DFT results

DFT-r2SCAN run on Sn3Ca9O2 (No. 164), 119Sn Mössbauer spectrum finished: site-averaged isomer shift δIS (CaSnO3 or SnO2 reference) = 1.68 mm/s
DFT-r2SCAN run on Sn6Mn6Hf (No. 191), 119Sn Mössbauer spectrum finished: site-averaged isomer shift δIS (CaSnO3 or SnO2 reference) = 1.83 mm/s